Calculated properties

Formula, Space group, Functional, Remark, ΔHf [eV/atom]
CrGaSe3, P2_1/m, r2SCAN, doubtful: it includes the strain energy of another functional's geometry, -0.73